Q: What does r2SCAN+rVV10 give for the reaction Cl* + Ge2H6 → H* + GeH2(GeH3)Cl on Si0.5Ge0.5(100)(2×1) at 1 ML Cl coverage (one Cl on each dimer atom) (1.22 nm² cell) (remark: not checked against measurements; one random arrangement of the alloy)?
A: The ΔE_rxn (separated reactants → adsorbed products) is 0.04 eV, the reaction energy including product desorption, relative to the separated reactants is 0.23 eV and the gaseous product desorption energy is 0.19 eV.